| formula | system | theory | remark | result |
|---|---|---|---|---|
| MgZnO2 (Pmc21) with Si on 3.12% of the Mg sites (6.6×10²⁰ cm⁻³) | ordered alloy, periodic array of neutral dopants, at the undoped r2SCAN lattice, no spin-orbit coupling | TASK on r2SCAN geometries | not checked against measurements | band velocity renormalization v/v<sub>undoped</sub> at the Fermi surface (corrected for Brillouin-zone folding) 1.01; Fermi-surface spectral weight of the unfolded band 92 %; Si character of the band at the Fermi surface 0.5 %; host band weight on the substitution site before doping (at the Fermi surface) 0.2 % |
| 3C-SiC (F-43m) with Mg on 3.12% of the C sites (1.5×10²¹ cm⁻³) | periodic array of neutral dopants, at the undoped r2SCAN lattice, site symmetry 3m, no spin-orbit coupling | LAK on r2SCAN geometries | not checked against measurements; another form is close in energy, and other methods may prefer it | v<sub>VB</sub>/v<sub>VB</sub>,0 after unfolding, at the one-hole-per-dopant energy 0.92; surviving spectral weight of the unfolded band (VB, at the energy for 1 hole/dopant) 72 %; magnesium share of the valence band at the level one hole per dopant would reach 0.2 %; fraction of undoped valence-band states on the atom that the dopant replaces, at E<sub>F</sub> for one hole per dopant 2.3 % |